Calculated properties

Q: What does r2SCAN molecular dynamics give for the recoil ejection of GeF from the surface of initially bare Ge(100), with buckled dimers (p(2×2)), then modified (added F: 4.7 per nm²) (kick along the outward normal to the group GeF as a whole, which has 3 Ge-Ge bonds to the surface and whose Ge lies 1.64 Å below the highest atom, 1.28 nm² cell at 0 K, one trajectory after a recoil of 6.046 eV)?
A: The vertical displacement of GeF at 165.71 fs is 3.51 Å and the vertical displacement of GeF at 208.21 fs is 4.01 Å.